Task: estimate the MN15 result for ordered Ca2Al1.5Ga0.5O5 in C2/m.
Answer: computed band gap 6.77 eV

Task: estimate the PBEsol result for SnCuY2 in P4/mmm.
Answer: computed band gap 0.00 eV

Task: estimate the rVV10 result for fluorine in R-3m (external pressure of 4.5 GPa).
Answer: computed band gap 1.35 eV

Q: What does r2SCAN+SOC give for GeSiC in P3m1 (external pressure of 6 GPa)?
A: The computed band gap is 0.00 eV.

Task: estimate the PBEsol result for Zr4GeSi in I422 (-4.5% biaxial strain in the (100) plane).
Answer: computed band gap 0.00 eV

Task: estimate the r2SCAN result for tetragonal perovskite lead titanate (under uniaxial strain of -1.2% in the [100] direction).
Answer: computed band gap 2.14 eV

Task: estimate the DD-RSH-CAM result for AlGaBP3 in C2221 (in the GaAlBAs3 lattice).
Answer: computed band gap 2.07 eV

Q: What does PBEsol give for Ni6GeSi2 in P-62m?
A: The computed band gap is 0.00 eV.

Q: What does SCAN+rVV10 give for PtTaSe3Te in Cm?
A: The computed band gap is 0.00 eV.

Task: estimate the LDA result for HfTa5N6 in P-6m2.
Answer: computed band gap 0.00 eV

Task: estimate the HISS+SOC result for Ti2WHfSi4 in Pm (in the HfZrTi2Si4 lattice).
Answer: computed band gap 0.00 eV

Task: estimate the r2SCAN result for Ge3SeTe2 in Immm.
Answer: computed band gap 0.16 eV